{"compound": "C2Cl4N3P", "space_group": "Cmcm", "method": "GW (G₀W₀@PBEsol)", "computed bandgap energy [eV]": 6.1}
{"compound": "CdO", "space_group": "Fm-3m", "system": "+0.8% biaxial strain in the (001) plane", "method": "HSE06", "remark": "doubtful", "computed bandgap energy [eV]": 0.8, "lab value": "unstrained CdO (Fm-3m): optical gap = 2.5 eV"}
{"compound": "Co4Mn3Pt3", "space_group": "P3m1, No. 156", "method": "LDA", "computed bandgap energy [eV]": 0.0}
{"compound": "Ag4CuCl5", "space_group": "R3m", "system": "+1.6% biaxial strain in the (0001) plane", "method": "GFN1-xTB (tight binding)", "computed bandgap energy [eV]": 1.9}
{"compound": "Mg3Pd2Y", "space_group": "P6/mmm, No. 191", "method": "HSE03", "computed bandgap energy [eV]": 0.0}
{"compound": "NiSi2P3", "space_group": "Cc", "method": "PBEsol", "computed bandgap energy [eV]": 0.0}
{"compound": "CaHf2O6Sr", "space_group": "P4/mmm, No. 123", "method": "r²SCAN", "computed bandgap energy [eV]": 4.3}
{"compound": "PdNiSn4", "space_group": "P4/mmm", "system": "+1.5% uniaxial strain along [001]", "method": "LDA", "computed bandgap energy [eV]": 0.0}
{"compound": "Co2FeNi3", "space_group": "P4/mmm, No. 123", "method": "HSE06", "computed bandgap energy [eV]": 0.0}
{"compound": "Li2MgS6Y3", "space_group": "C2/m, No. 12", "method": "LDA", "computed bandgap energy [eV]": 0.0}
{"compound": "NaNbS2", "space_group": "P-6m2, No. 187", "system": "-3% biaxial strain in the (0001) plane, other dimensions held", "method": "r²SCAN", "computed bandgap energy [eV]": 0.8}
{"compound": "S4Te2Zr3", "space_group": "P3m1, No. 156", "system": "at 1.5 GPa", "method": "HSE06+D3(BJ)", "computed bandgap energy [eV]": 0.0}
{"compound": "Ge2O6Sn", "space_group": "P-31m, No. 162", "method": "TPSS", "computed bandgap energy [eV]": 1.3}
{"compound": "CuIn2SbSe2", "space_group": "I-4m2, No. 119", "method": "PBEsol0", "computed bandgap energy [eV]": 0.9}
{"compound": "CsRbHgTe", "space_group": "P-43m", "method": "GW (G₀W₀@r2SCAN)", "computed bandgap energy [eV]": 3.0}
{"compound": "C2H7N3O2", "space_group": "P-1, No. 2", "method": "HSE06+D3(BJ)", "computed bandgap energy [eV]": 5.2}
{"compound": "PtSi4", "space_group": "Ccce", "system": "at 5 GPa", "method": "HSE06", "computed bandgap energy [eV]": 0.0}
{"compound": "Au4Ti", "space_group": "I4/m, No. 87", "system": "-3% uniaxial strain along [110]", "method": "HSE06", "computed bandgap energy [eV]": 0.0}
{"compound": "HfZr2Ru4Ge2Si2", "space_group": "Immm", "method": "BLYP", "computed bandgap energy [eV]": 0.0}
{"compound": "F4FeK2O2", "space_group": "C2/m, No. 12", "method": "DD-r2SCANH", "computed bandgap energy [eV]": 3.9}
{"compound": "Au7Ni2", "space_group": "P-31m, No. 162", "system": "-1% uniaxial strain along [1-100]", "method": "HSEsol+SOC", "computed bandgap energy [eV]": 0.0}
{"compound": "boron phosphide", "space_group": "P63/mmc, No. 194", "method": "r²SCAN", "computed bandgap energy [eV]": 0.9, "lab value": "BP (zinc blende, F-43m): band gap = 2.0 eV"}
{"compound": "BiS4Sb", "space_group": "P1, No. 1", "method": "GW (G₀W₀@PBE)", "computed bandgap energy [eV]": 1.4}
{"compound": "BaCaCdSb2", "space_group": "Cmc21, No. 36", "system": "+1% uniaxial strain along [100]", "method": "HSE06", "computed bandgap energy [eV]": 0.7}